Within PBEsol, HfZrMoRh [P4mm] is found to have a DOS near E$_F$ (about ±0.2 eV) of 0.818 states/eV per atom and an average Fermi velocity of 3.350 10⁵ m/s.
TiInSb [P4/nmm] was studied in PET-OMat-S (machine-learned potential), where its bulk elastic modulus equals 76 GPa.
Within r2SCAN, Mg$_3$SnS$_4$ [P4/mmm] (remark: without LO-TO splitting) is found to have a highest optical phonon frequency at Γ of 317 cm^-1.
ZnPt$_5$P [P4/mmm] was studied in HSE06, where its volume per atom equals 14.9 A^3/atom.
Within r2SCAN, Mg$_2$CdC$_3$N$_6$ [C2/m] is found to have a direction-averaged hole mass m$_h$ (harmonic mean) of 1.054 m_e, an arithmetic mean of the Voigt and Reuss shear moduli of 30.30 GPa, a Hill Young's modulus E$_H$ of 82.88 GPa, a Γ-point frequency of the computational cell's topmost phonon branch of 2138 cm^-1, a mixing energy relative to MgCN$_2$ and CdCN$_2$ in the R$\bar{3}$m structure of 5.760 meV/atom and a polycrystalline Poisson's ratio ν (Hill average) of 0.368.
Cu2ScAlSe4 [I-42m] was studied in vdW-DF3-opt1, where its volume per atom equals 22.5 A^3/atom.
BeZnSnSiP$_4$ [I$\bar{4}$] was studied in PBEsol, where its bulk elastic modulus equals 84 GPa.
Within rMS-RPBEl, CsTlSe [C2/m] is found to have a CBM effective mass of 0.70 m_e.
ordered Cs$_{0.5}$Rb$_{1.5}$S [P$\bar{4}$m2] was studied in Hartree-Fock, where its calculated direct band gap equals 7.981 eV.
Within r2SCAN, Ti3Au2NiInAl2 [Amm2] is found to have a volume per atom of 16.2 A^3/atom.
Within r2SCAN, SrCaBi$_2$F$_{10}$ [C2] is found to have a CBM effective mass of 1.44 m_e.
Within HSE06, Cs$_2$SnCd$_2$Te$_4$ [C2/m] is found to have a bulk elastic modulus of 19 GPa.
AlB2-type vanadium diboride [P6/mmm] was studied in r2SCAN, where its crystallographic density D$_x$ equals 5.180 g/cc, its mean nearest-neighbour (NN) spacing equals 1.912 Å, its unit-cell parameter a equals 2.985 Å, its cell length c equals 3.014 Å and its average nearest-neighbor distance around V (CN = 12) equals 2.289 Å. Experimentally, it has a density of 5.1 g/cm³ (hexagonal, theoretical density) and a = 2.998 Å.
B$_7$AlN$_4$P$_4$ [P3m1] was studied in PBEsol, where its C$_{33}$ equals 578.3 GPa, its C$_{44}$ equals 123.1 GPa, its polycrystalline Poisson's ratio ν (Hill average) equals 0.224, its longitudinal sound speed in the polycrystalline material equals 11.07 km/s, its isotropic aggregate V$_S$ equals 6.603 km/s and its Θ$_D$ (elastic) equals 1033 K.
TiSiC$_2$ [P$\bar{4}$m2] (+2% uniaxial strain along [001]) was studied in mTASK, where its calculated direct band gap equals 0.683 eV.
Within MS-B86bl, LiMn$_3$S$_4$F$_2$ [P$\bar{3}$m1] (+2% uniaxial strain along [11-20]) is found to have a net magnetization of 1.20 μB/atom.